## SrAlH5 (No. 57)
r²SCAN results
effective mass of holes in the c direction: 0.47 m0
mh* along b: 0.57 m0
hole effective mass along the a axis: 1.3 m0

## CaInF5 (No. 15)
r²SCAN results
mh at 8° to the (100) plane normal: 4.2 m0
mh* along b: 8.0 m0
hole effective mass at 8° from the c axis: 25 m0

## Mn3CrO8 (P63mc)
r²SCAN+U results
valence-band hole effective mass within the ab plane: 5.2 m0
effective mass of holes in the c direction: 5.6 m0

## Na3Mg2H7 (No. 139)
r²SCAN results
valence-band hole effective mass within the ab plane: 1.0 m0
effective mass of holes in the c direction: 1.1 m0

## K2ZrAs2O6 (No. 164)
r²SCAN results
valence-band hole effective mass within the ab plane: 1.5 m0
effective mass of holes in the c direction: 1.9 m0

## iron(II) titanate (FeTiO3) (No. 63)
r²SCAN+U results
effective mass of holes in the c direction: 17 m0
hole effective mass along the a axis: 17 m0

## Cs2TiSe3 (No. 63)
r²SCAN+rVV10 results
effective mass of holes in the c direction: 0.22 m0
mh* along b: 6.2 m0
hole effective mass along the a axis: 45 m0

## NiICl (No. 12)
r²SCAN+U+rVV10 results
mh* along b: 0.27 m0
effective mass of holes in the c direction: 11 m0